First-principles data

At the r²SCAN level, largely disordered Cd3Ti on amorphous HfSiO4 with 4.5 O/nm² between them (remark: a learned potential made the glass) shows a work function of the parted electrode of 4.494 eV. According to dielectric-dependent PBE0, amorphous Mg0.8La0.2O1.1 in contact with GaN (remark: a learned potential made the glass) has a computed insulator gap of 5.429 eV. According to r2SCAN+rVV10 with HSE06 band edges, a Bi (0001)/ZrO2 (001) (tetragonal zirconia type) stack has an electron barrier of 1.31 eV. According to r2SCAN+rVV10, Ag3Sn (100) (Pmmn)/InP (110) (F-43m) has a shortest distance across of 2.50 Å and an interface dipole of -0.10 eV. At the r2SCAN+rVV10 level, TiN(001) on Hf-ended SrHfO3(010) (orthorhombic perovskite structure) (remark: this method failed a lab check: a work of adhesion's change between two substrates) shows a work of separation of 2.51 J/m² and a work of adhesion (at most twice the metal's surface energy) of 2.51 J/m². At the r2SCAN+rVV10 level, Ga2AsP (100) (P-4m2) [zincblende (110)]/P2O5 (100) (Pnma) shows a work of separation of 0.20 J/m², a shortest distance across of 2.19 Å and an interface dipole of 0.35 eV. According to r2SCAN+rVV10 with HSE06 band edges, ZrO2 (001) (P42/nmc) covered by Ba3In2O6 (001) (I4/mmm) has a valence offset (film less substrate) of 1.63 eV and a conduction offset (film less substrate) of -1.95 eV. At the r2SCAN+rVV10 level, Pd(111) on LaGaO3(120) (orthorhombic perovskite structure) shows a spacing of 1.85 Å. At the r²SCAN level, gold contact on InP, Au(001)/InP(001), with tellurium on the phosphorus site at the interface (at a coverage of 1.43 × 10¹⁴ atoms cm⁻²) (remark: the Fermi level reaches a band edge; a lone dopant may differ; an idealized interface; this method failed its lab check on Si and Ge) shows an electron barrier of 0.03 eV and a hole barrier of 1.00 eV. At the r2SCAN with HSE06 band edges level, Ni2Si/Si (100), with Pt segregation (remark: this method failed its lab check) shows an electron barrier of 0.70 eV and a hole barrier of 0.42 eV. At the r2SCAN+rVV10 level, Pmc21 InGaN2(010) [wurtzite (10-10)] on R-3m Ba3P2O8(0001) shows a work of separation of 0.74 J/m², a shortest distance across of 2.33 Å and an interface dipole of 2.27 eV. At the r2SCAN+rVV10 with HSE06 band edges level, Cu2CdGeTe4 (001) (I-42m) covered by BaAgP (10-10) (P63/mmc) shows a valence offset (film less substrate) of 0.20 eV and a conduction offset (film less substrate) of 0.40 eV. At the dielectric-dependent PBE0 level, amorphous Ca0.6Si0.4O1.2N0.13 in contact with 4H-SiC (remark: a learned potential made the glass) shows a computed insulator gap of 6.010 eV. At the r²SCAN level, Zr2Ni on GaN(10-10) shows an interface energy of -0.83 J/m². According to r2SCAN+rVV10, PtSe2 on MoS2 has a binding energy of 16.01 meV/Å², a spacing of 3.453 Å and an interface dipole of -0.032 eV. At the r2SCAN with HSE06 band edges level, PdW on amorphous ZrO2 (remark: a learned potential made the glass; doubtful) shows a hole barrier of 3.645 eV.